BaCa₆Mg₆ (R3m), spin-orbit: if heavy | isotropic Eliashberg theory in r²SCAN | isotropic Migdal–Eliashberg critical temperature: 0.0 K
SrLa2Ga6 (P6/mmm), spin-orbit: if heavy | isotropic Eliashberg theory in r²SCAN | isotropic Migdal–Eliashberg critical temperature: 0.3 K
Sr₄GaSi₃ (Pmm2) | isotropic Eliashberg theory in r²SCAN | isotropic Migdal–Eliashberg critical temperature: 0.0 K
Y₃Ge₅ (P6̄2c) | isotropic Eliashberg theory in r²SCAN | isotropic Migdal–Eliashberg critical temperature: 0.0 K
Hf₃BN₂ (Immm) | isotropic Eliashberg theory in r²SCAN | isotropic Migdal–Eliashberg critical temperature: 0.7 K
Y₅S₄Br (I4/m) | isotropic Eliashberg theory in r²SCAN | isotropic Migdal–Eliashberg critical temperature: 6.5 K
Sc₃Ni₂Si₃ (Cmcm) | isotropic Eliashberg theory in r²SCAN | isotropic Migdal–Eliashberg critical temperature: 0.0 K
rock-salt zirconium monocarbide (Fm3̄m) | isotropic Eliashberg theory in r²SCAN | isotropic Migdal–Eliashberg critical temperature: 0.0 K
Zr₄BN₃ (Pm3̄m) | isotropic Eliashberg theory in r²SCAN | isotropic Migdal–Eliashberg critical temperature: 5.3 K
YPt₇Ge₂ (I4/mmm) | isotropic Eliashberg theory in PBEsol | isotropic Migdal–Eliashberg critical temperature: 0.0 K
HoRu₂SiC (Cmcm) | isotropic Eliashberg theory in r²SCAN | isotropic Migdal–Eliashberg critical temperature: 0.4 K
Sc₂Cu₂Zn₁₅ (R3̄m) | isotropic Eliashberg theory in r²SCAN | isotropic Migdal–Eliashberg critical temperature: 0.5 K
Sc2RhAl (P4/mmm) | isotropic Eliashberg theory in r²SCAN | isotropic Migdal–Eliashberg critical temperature: 1.6 K
V₃Mo₃Si₂ (R32) | isotropic Eliashberg theory in PBEsol | isotropic Migdal–Eliashberg critical temperature: 0.1 K
Ag3SiS4 (I-42m) | isotropic Eliashberg theory in r²SCAN | isotropic Migdal–Eliashberg critical temperature: 3.1 K
LiBa₂In₇ (P4̄m2) | isotropic Eliashberg theory in r²SCAN | isotropic Migdal–Eliashberg critical temperature: 0.5 K